DFT results

[DFT-PBEsol] tetragonal Ca4Bi2O (I4/mmm, #139), (100) face, 9.4 Å film: electron affinity = 2.81 eV
[PET-OMat-S (machine-learned potential)] antifluorite potassium chloroplatinate, (110) face, 6.9 Å film: specific surface energy = 0.07 J/m^2
[DFT (r2SCAN)] rock-salt zinc(II) oxide (Fm-3m, #225), (001) face, 12.8 Å film: ionization potential = 5.26 eV; vs lab value: ZnO (P63mc): ionisation energy 7.47 eV (valence band maximum relative to vacuum)
[DFT (LDA)] Be2ZnCdO4 (Pm): formation enthalpy = -2.10 eV atom⁻¹
[DFT-PBEsol] cristobalite-like germanium diselenide (I-42d, #122): mean atomic volume = 26.7 Å³ per atom
[MACE-MPA-0 (machine-learned potential)] tetragonal MgZn4S5 (I-4, #82): modulus of rigidity (Hill average) = 27.32 GPa, E_Hill = 72.22 GPa, c11 = 96.71 GPa, c12 = 48.17 GPa, c13 = 57.65 GPa, c33 = 87.86 GPa
[r2SCAN+D4] rhombohedral KO3Br (R3m, #160), neutral V_K, 45-atom cell, from the pure elements (remark: doubtful: it includes the strain energy of another functional's geometry): E_f = 5.81 eV
[DFT-PBEsol] monoclinic cupric fluoride (P21/c, #14), (010) face, 7.0 Å film: specific surface energy = 0.51 J/m^2